Computed values

GGA-PBEsol gives neutral V_Ir in IrAl5 [I4/mcm] (Al-rich limit, 48-atom supercell) a formation energy of 1.39 eV.
r2SCAN meta-GGA predicts that Cd3SnS2TeSe [Pmm2] has a cell parameter a of 4.071 Å, a lattice constant b of 5.762 Å, a lattice parameter c of 8.139 Å, a density ρ of 6.320 g/cm³, an average nearest-neighbor distance ⟨d_NN⟩ of 2.811 Å and an average bond length from Se to its 6 closest atoms of 2.922 Å.
r2SCAN-L predicts that the Pt2NiCu3(100) surface [C2/m] (slab thickness = 15.6 Å) (remark: doubtful: it includes the strain energy of another functional's geometry) has a surface formation energy of 1.82 J m-2.
HSE06 hybrid DFT predicts that the (0001) surface of Ag6Al [R-3] (7.0 Å film) (remark: doubtful: it includes the strain energy of another functional's geometry) has a surface formation energy of 0.83 J m-2.
r2SCAN+rVV10 gives Na substituting for Se (site 2 of 2) in epsilon-InSe [P-6m2] (1 in 16) (remark: doubtful: the moment doesn't fit the electron count, so bands are partly filled on this k-mesh) a total spin magnetic moment of the cell of 0.804 Bohr magnetons and a maximum atom-resolved spin moment of 0.066 Bohr magnetons.
GGA-PBEsol gives neutral Te_As (site 1 of 2) in Y6As3TeS2 [C2/m] (36 atoms/cell) (remark: doubtful: it relaxed to a cell whose proportions differ from the given one's by over 8%) a density of electronic states g(E) within roughly 0.4 eV on either side of the Fermi level of 0.344 states/eV per atom.
r2SCAN meta-GGA predicts that Zn_Cu in La3Cu4Al4 [I-42m] (1 out of 12) has a cell parameter a of 7.710 Å, a lattice parameter c of 7.709 Å, a mean distance between the dopant and its 4 nearest neighbours of 2.570 Å and a volume change per atom of 0.546 %.
GGA-PBEsol predicts that FePt4Ni4 [I4/mmm] has an enthalpy of formation of -0.14 eV atom⁻¹.
rVV10 predicts that VP2S6 [R3] has a net magnetization of 0.11 Bohr magnetons per atom.
r2SCAN+D3(BJ) gives a sheet of NbSiSe [P4/nmm] (1-layer) a density of electronic states g(E) within roughly 0.2 eV on either side of the Fermi level of 0.365 states/eV per atom.
r2SCAN meta-GGA predicts that the Zr4AlAs(101) surface [P4/mcc] (slab thickness = 8.4 Å) has a surface formation energy of 1.83 J m-2.
HSE12+SOC gives the (100) surface of YCu2Zn [Pnma] (6.8 Å film) a density of electronic states g(E) within roughly 0.2 eV on either side of the Fermi level of 0.367 states/eV per atom.
DFT-LDA predicts that a sheet of NbS2Br2 [C2/m] (2 layers thick) has an electron affinity of 4.28 eV.
GGA-PBEsol gives neutral C_i in Ta2W3C5 [P-6m2] (40 atoms/cell) a density of electronic states g(E) within roughly 0.4 eV on either side of the Fermi level of 0.319 states/eV per atom.
HSE06 hybrid DFT gives the BeZn2SeTe2(11-20) surface [P3m1] (slab thickness = 4.1 Å) an electron affinity of 2.63 eV.
r2SCAN meta-GGA predicts that the (010) surface of TiV4Cr [C2/m] (4.1 Å film) has a density of electronic states g(E) within roughly 0.2 eV on either side of the Fermi level of 1.498 states/eV per atom.
r2SCAN+D3(BJ) gives BiSb2Te3 [P-3m1] a calculated HOMO-LUMO energy gap ΔE_HL of 0.038 eV.
r2SCAN+D3(BJ)-ATM gives F_O (site 4 of 5) in Y4HfZrO10 [P-1] (1 out of 20) a total spin magnetic moment of the cell of 1 Bohr magnetons and a maximum atom-resolved spin moment of 0.185 Bohr magnetons.
r2SCAN meta-GGA predicts that neutral Ga_i in SrCuGa6 [P4/mmm] (32 atoms/cell) has a max. displacement of host atoms of 0.114 Å.
GGA-PBEsol gives Mg2La3In [P4/mmm] a V/N of 29.8 A^3/atom.
AM05 gives Ag_Li in LiPd2 [Fd-3m] (1 out of 8) (remark: doubtful: it includes the strain energy of another functional's geometry) a substitution energy of 0.80 eV.
r2SCAN meta-GGA gives a (11-20) film of KCuCl2 (about 10 Å thick (on the ordered crystal's own axes), with Na for the outermost K) an electron affinity of 2.29 eV.
OFR2 predicts that neutral O_i in SrPb3Ti4O12 [Amm2] (40-atom supercell, elemental reference states) (remark: doubtful: it includes the strain energy of another functional's geometry) has a formation energy of 1.19 eV.
HISS predicts that the (10-10) surface of YNi4Ga2Al [R-3m] (5.8 Å film) (remark: doubtful: it includes the strain energy of another functional's geometry) has a surface formation energy of 1.83 J m-2.